Computed values

At the HSE06 level, RbRhSe2 (R3m) (on the lattice of RbRhS2) shows a calculated minimum direct band gap of 2.107 eV. According to HSE06+D3(BJ), BaSr3Te2Br4 (Pm) has a reciprocal of the direction-averaged inverse hole effective mass of 0.717 m0, a VRH shear modulus G of 10.93 GPa, an E_VRH of 28.11 GPa, a highest zone-center phonon frequency of the computed cell of 160.8 cm⁻¹, a formation energy referenced to the R-3m phases of Sr2TeBr2 and Ba2TeBr2 of 3.376 meV atom⁻¹ and a polycrystalline Poisson's ratio ν (Hill average) of 0.286. According to r2SCAN, CuAgAl10 (C2/m) has a calculated band gap of 0.00 eV. According to PBEsol, Y3LuCo4 (Cm) (at 2.5 GPa) has a DOS within ~0.2 eV of E_F of 0.885 states/eV per atom. At the PBEsol level, PtSbTe (Pmn2_1) (remark: without LO-TO splitting) shows a highest phonon wavenumber at q = 0 (without LO–TO splitting) of 189 cm⁻¹. According to LAK, Hf6CO2 (P-31m) (remark: doubtful: it includes the strain energy of another functional's geometry) has a formation enthalpy of -1.45 eV per atom. According to r2SCAN, Hf2Mo2C3 (I4/mmm) has a volume per atom of 12.6 Å3/atom. According to PET-MAD-S 1.6 (machine-learned potential), YZrCu2Sn2 (P-6m2) has a c44 of 59.59 GPa, a polycrystalline Poisson's ratio ν (Hill average) of 0.285, a polycrystalline longitudinal sound velocity of 4.411 km s⁻¹, a transverse acoustic velocity v_T in polycrystalline form of 2.419 km s⁻¹ and a θ_D from elastic constants of 293.8 K. According to AM05, Tl2MgSiS4 (I-42m) has a reciprocal of the direction-averaged inverse hole effective mass of 0.667 m0. According to PBEsol, NbTi2InB (P4/mmm) (on the lattice of HfTi2InB) has a DOS within ~0.2 eV of E_F of 0.797 states/eV per atom, a direction-averaged ω_p of 2.757 eV, a bare in-plane plasma frequency ω_p,ab of 2.517 eV, a c-axis unscreened plasma energy of 3.182 eV, an orientation-averaged ρλ product of 15.49 10⁻¹⁶ Ω m² and an in-plane ρ_0 × λ (⊥ c) of 19.29 10⁻¹⁶ Ω m². According to PBEsol, KNaSn2Br6 (R3) has a volume per atom of 34.3 Å3/atom. According to HSE12s, MgZr2Ta (Cmmm) (remark: doubtful: it relaxed to a cell whose proportions differ from the given one's by over 8%) has a calculated band gap of 0.00 eV. According to PBEsol+DMFT, Na2MoF5 (P4/mmm) (remark: not the ground state) has a maximum PM-phase persistent d-shell moment of 2.825 μ_B and a largest equal-time local magnetic moment of any d shell of 2.909 μ_B. According to PBEsol, Cd4SnSiO8 (F-43m) (remark: without LO-TO splitting) has a highest phonon wavenumber at q = 0 (without LO–TO splitting) of 742 cm⁻¹. According to LDA, NiRhF6 (R-3) (+2.4% biaxial strain in the (0001) plane, other dimensions held) has a DOS within ~0.2 eV of E_F of 0.797 states/eV per atom, a spin polarization near the Fermi level of -53.61 % and a largest local magnetic moment (spin contribution) of 1.654 μ_B. According to r2SCAN, Mg3Zn2Se2Te3 (R3m) (+3% biaxial strain in the (10-10) plane) has a lowest ω_opt(Γ) (< 0 if imaginary) of 29.28 cm⁻¹.